Task: estimate the r2SCAN result for a CoNi$_{8}$(100) slab [I4/mmm, #139] (a half-occupied layer of CoNi$_{2}$ termination above 3 Ni).
Answer: isotropic surface stress f (tensile positive) 2.1 N/m

Q: What does r2SCAN+U give for a NbVF$_{6}$(011) slab [P-1, #2] (F termination above 2 F)?
A: The outward relaxation of surface F atoms relative to the slab center is -0.01 Å.

Q: What does r2SCAN give for a Mg$_{30}$CdZnO$_{32}$(001) slab [P4/mmm, #123] (Mg$_{8}$O$_{7}$ termination above O, from the bulk band edges)?
A: The valence band maximum below the vacuum level is 4.68 eV.

Q: What does r2SCAN+U give for a random solid solution of SrMo$_{x}$Co$_{1-x}$O$_{3}$ (x = 0.75) [P4/mmm, #123] (remark: The cell didn't keep the structure that is given, since the atoms of one kind of site moved 0.19 Å together, so its values are those of a distorted form; One of its two starts of the spins gave no result, and may have been far lower, so its energies are only upper limits)?
A: The average sphere-integrated spin moment magnitude per Co atom is 2.53 μ_B and the average sphere-integrated spin moment magnitude per Mo atom is 0.64 μ_B.

Q: What does r2SCAN+rVV10 with HSE06 band edges give for P-site B (BP) in cubic indium monophosphide [F-43m, #216] (remark: further charges may be stable)?
A: The zero-phonon energy for hole capture at a centre of charge -2 is 0.77 eV, the relaxation energy E$_{rel}$ (hole capture, initial charge -2) is 0.14 eV, the mean phonon energy ħω for hole capture at q = -2 is 29 meV, the lower-bound Huang-Rhys factor for capture of a hole by the defect with charge -2 is 4.9, the classical hole capture barrier (q = -2) is 0.70 eV and the peak emission energy E$_{em}$ for hole capture at charge -2 (if radiative) is 0.63 eV.

Q: What does r2SCAN+rVV10 give for an YbPo(111) slab [Fm-3m, #225] (a half-occupied layer of Po termination above Yb)?
A: The isotropic surface stress f (tensile positive) is -0.1 N/m.

Task: estimate the r2SCAN with HSE06 band edges result for N on O's site in NaTa3O8 [Ibam] (site 16k at 0.19 0.36 0.3, in the growth that favours it most) (remark: further charges may be stable).
Answer: formation energy (E$_{F}$ = E$_{g}$/2) 2.21 eV

Task: estimate the HSE06 result for an O self-interstitial (O$_{\mathrm{i}}$) in magnesium bismuthate (Bi$_{2}$MgO$_{6}$) [P4$_{2}$/mnm, #136] (remark: further charges may be stable).
Answer: (+2/+1) thermodynamic transition level above the valence band edge 0.86 eV and (+2/+1) thermodynamic transition level below the conduction band edge 0.18 eV

Q: What does r2SCAN with HSE06 band edges give for In-site Zn (ZnIn) in YMgInS$_{4}$ [Imma, #74]?
A: The (+1/0) thermodynamic transition level above the valence band edge is 0.38 eV, the (+1/0) thermodynamic transition level below the conduction band edge is 1.34 eV, the (0/-1) thermodynamic transition level above the valence band edge is 0.55 eV and the (0/-1) thermodynamic transition level below the conduction band edge is 1.17 eV.

Q: What does r2SCAN give for a random solid solution of (Ta$_{x}$Ru$_{1-x}$)$_{2}$O$_{5}$ (x = 0.9375) [C2/c, #15]?
A: The mean Ta–O NN distance is 2.00 Å and the mean Ru–O NN distance is 1.96 Å.

Task: estimate the r2SCAN result for a Sr$_{4}$ZnIn$_{3}$(100) slab [P4/mmm, #123] (4 Sr termination above ZnIn$_{3}$ and, on the other side, ZnIn$_{3}$ termination above 4 Sr).
Answer: mean specific surface energy 0.81 J/m² and mean tensile surface stress τ (in-plane average) 0.2 N/m

Task: estimate the HSE06 result for the (101) surface of SrCu2(BO3)2 [I-42m] (ending in O over Cu, from the bulk band edges).
Answer: valence band maximum below the vacuum level 6.31 eV

Task: estimate the DD-RSH-CAM result for Si-site Au (AuSi) in β-trisilicon tetranitride.
Answer: zero-phonon energy for hole capture at a centre of charge -3 4.13 eV, relaxation energy E$_{rel}$ (hole capture, initial charge -3) 1.01 eV, mean phonon energy ħω for hole capture at q = -3 68 meV, classical hole capture barrier (q = -3) 2.39 eV, peak emission energy E$_{em}$ for hole capture at charge -3 (if radiative) 3.12 eV and FWHM at 300 K of the luminescence from hole capture by a centre of charge -3 0.66 eV

Task: estimate the r2SCAN+rVV10 with HSE06 band edges result for a vacancy on the Mg sublattice (VMg) in alpha-trimagnesium dibismuthide (site 1a at 0 0 0).
Answer: (0/-1) thermodynamic transition level above the valence band edge 0.00 eV, (0/-1) thermodynamic transition level below the conduction band edge 0.24 eV, (-1/-2) thermodynamic transition level above the valence band edge 0.01 eV and (-1/-2) thermodynamic transition level below the conduction band edge 0.23 eV

Task: estimate the r2SCAN+rVV10 with HSE06 band edges result for a Ca antisite on the Ag site (CaAg) in CaAcAgTe$_{3}$ [P2$_{1}$/m, #11].
Answer: (+1/0) thermodynamic transition level above the valence band edge 1.45 eV and (+1/0) thermodynamic transition level below the conduction band edge 0.03 eV

Task: estimate the HSE06 result for the Si-Cu pair (Si$_{\mathrm{Hf}}$–Cu$_{\mathrm{i}}$) in monoclinic hafnium(IV) oxide.
Answer: (0/-1) thermodynamic transition level above the valence band edge 4.45 eV and (0/-1) thermodynamic transition level below the conduction band edge 1.23 eV

Task: estimate the r2SCAN result for a Sc$_{2}$ZrZnN(001) slab [P4/mmm, #123] (ZrZn termination above Sc$_{2}$N and, on the other side, Sc$_{2}$N termination above ZrZn).
Answer: mean specific surface energy 1.67 J/m² and mean tensile surface stress τ (in-plane average) 1.8 N/m

Task: estimate the r2SCAN result for a neutral vacancy on the O sublattice (VO) in yttrium oxide fluoride (YOF) [P2$_{1}$/c, #14] (O-rich).
Answer: defect formation energy (no ionic relaxation) 7.20 eV and change in net magnetic moment 0.0 μ_B

Task: estimate the r2SCAN with HSE06 band edges result for Zn-site Li (LiZn) in CdZn$_{3}$S$_{4}$ [P-43m, #215] (remark: further charges may be stable).
Answer: N$_{unpaired}$ (q = 0) 1 and N$_{unpaired}$ (q = -1) 0.00

Q: What does r2SCAN give for a SrIrIn$_{6}$(001) slab [Pmma, #51] (In termination above Sr)?
A: The WF is 3.88 eV.

Q: What does r2SCAN give for a NiPd$_{2}$(103) slab [I4/mmm, #139] (NiPd$_{2}$ termination above NiPd$_{2}$)?
A: The isotropic surface stress f (tensile positive) is 1.9 N/m.

Q: What does r2SCAN give for the (001) surface of FeNi [C2/m] (ending in Fe over Ni)?
A: The outward relaxation of surface Fe atoms relative to the slab center is -0.10 Å.

Q: What does r2SCAN give for a BaInGa(010) slab [C2/m, #12] (BaInGa termination above BaInGa)?
A: The isotropic surface stress f (tensile positive) is 0.9 N/m.

Task: estimate the r2SCAN result for a neutral vacancy on the C sublattice (VC) in Sc$_{3}$C$_{4}$ [P4/mnc, #128] (site 4e at 0 0 0.46, C-rich).
Answer: ΔE$_{f}$ 0.32 eV